We ran r²SCAN on AlNiSc (Imma) and found that its formation enthalpy is -0.62 eV/atom.
When Rb2Ni3S4 (P63/mmc) is calculated with GGA-PBE, the formation enthalpy is -0.74 eV/atom.
We ran r²SCAN on In2Ag3Sr (P6/mmm) and found that its formation enthalpy is -0.25 eV/atom.
When SnNi2Hf2 (Ama2) is calculated with r²SCAN, the formation enthalpy is -0.48 eV/atom.
When K2B2S3O13 (C2) is calculated with r²SCAN, the formation enthalpy is -1.87 eV/atom.
When CsAuSe3 (C2/c) is calculated with r²SCAN+rVV10, the formation enthalpy is -0.57 eV/atom.
When PbPd2Rb (R-3m) is calculated with r²SCAN, the formation enthalpy is -0.24 eV/atom.
We ran r²SCAN on Ir2Ni2ReW (P2_1/m) and found that its formation enthalpy is -0.17 eV/atom.
We ran r²SCAN+D4 on SiSCl2 (C2/m) and found that its formation enthalpy is -1.20 eV/atom.
When BiBe2F7 (C2/m) is calculated with r²SCAN, the formation enthalpy is -3.09 eV/atom.
We ran r²SCAN+rVV10 on Tl2GeBr6 (Fm-3m) and found that its formation enthalpy is -0.76 eV/atom.
We ran r²SCAN on B19 NiTi (Pmma) and found that its formation enthalpy is -0.38 eV/atom. Experiment gives NiTi (phase not stated) a formation enthalpy of -66.53 kJ/mol, or -0.3448 eV/atom (298 K).
When florenskyite (FeTiP) is calculated with r²SCAN, the formation enthalpy is -0.97 eV/atom.
We ran r²SCAN+rVV10 on Y2CaK2S5 (R3m) and found that its formation enthalpy is -2.21 eV/atom.
We ran r²SCAN on Cd2Ti3C2 (R-3m) and found that its formation enthalpy is -0.70 eV/atom.
We ran r²SCAN+rVV10 on FeCoSe2 (P-4m2) and found that its formation enthalpy is -0.29 eV/atom.